Task: estimate the revPBE result for TaWSi<sub>4</sub>(010) (Cmmm) (15.9 Å thick film).
Answer: WF 4.20 eV

Q: What does r²SCAN give for a thin (001)-oriented layer of ZrSb (~8 Å thick, outermost Sb replaced by Ga)?
A: The electronic density of states near the Fermi level (within about 0.2 eV) is 0.598 states/eV per atom.

Task: estimate the PBEsol0 result for In<sub>5</sub>AlN<sub>6</sub> (P3m1).
Answer: theoretical width of the largest electronic gap close to E<sub>F</sub> 1.719 eV and theoretical energy gap between occupied and unoccupied states 1.719 eV

Task: estimate the LDA result for CrB-type CaSi(100) (6.7 Å thick film) (remark: doubtful: it includes the strain energy of another functional's geometry).
Answer: γ<sub>surf</sub> 1.20 J m⁻²

Task: estimate the HSEsol result for Al<sub>5</sub>PAs<sub>3</sub>Sb(010) (Imm2) (8.2 Å thick film).
Answer: theoretical E<sub>g</sub>^dir 1.839 eV

Task: estimate the SevenNet-0 (machine-learned potential) result for a neutral O-site vacancy (VO) (next to 1 Al, 2 Ga and 3 Li) in Li<sub>3</sub>GaAl<sub>2</sub>O<sub>6</sub> (C2/m) (relative to the pure elements, supercell of 36 atoms).
Answer: E<sub>form</sub> 5.85 eV

Task: estimate the HSE06@PBE result for CuPt-ordered GaAlAs<sub>2</sub>(11-20) (8.0 Å thick film).
Answer: theoretical energy gap 1.67 eV

Q: What does PBEsol give for GaAs(0001) (R-3m) (13.3 Å thick film)?
A: The γ<sub>surf</sub> is 1.21 J m⁻².
Experimentally, GaAs (F-43m) has a surface energy of 0.76 J/m² (single crystal, (110) face, double cantilever beam).

Task: estimate the HSE06@PBE result for Ba<sub>2</sub>PCl(11-20) (R-3m) (4.6 Å thick film).
Answer: IP 3.44 eV

Task: estimate the r²SCAN result for LiCaHSiO<sub>4</sub> (P2<sub>1</sub>) (remark: doubtful: it includes the strain energy of another functional's geometry).
Answer: heat of formation -2.69 eV/atom

Task: estimate the MACE-MPA-0 (machine-learned potential) result for the (11-20) surface of CoAl2 (P-3m1) (4.1 Å film).
Answer: γ<sub>surf</sub> 1.62 J m⁻²

Task: estimate the PBEsol result for RbKCl<sub>2</sub> (P4/mmm) (remark: doubtful: it includes the strain energy of another functional's geometry).
Answer: heat of formation -1.96 eV/atom